DFT results

- orthorhombic Y2AlN(150) surface in Cmcm: r²SCAN vacuum work function 2.99 eV
- hexagonal Y2O2S in P6_3/mmc: r²SCAN bulk modulus K 127 GPa
- cubic LiIn in Pm-3m: r²SCAN ρ 5.28 g/cm³, energy relative to competing phases 29 meV/atom, cohesive energy of the solid 2.33 eV per atom, electronic DOS g(EF) 0.28 per eV per atom [lab value: LiIn (Fd-3m): density 5.158 g/cm³ (single crystal, 293 K)]
- monoclinic Co2SiP5(010) surface in C2/m, slab: large: r²SCAN ΔE_ads(H2O) at the r²SCAN level -0.63 eV, ΔE_ads(NH3) at the r²SCAN level -1.09 eV, r2SCAN adsorption energy difference (H2O minus NH3) 0.46 eV